DFT results

1. Sr2Mg2HfScPt4 [C222, #21]: HSE06 formation energy per atom -0.94 eV atom⁻¹
2. LaAu2ZnGa2 [P-3m1]: HSE06 electronic density of states near the Fermi level (within about 0.2 eV) 0.392 states/eV per atom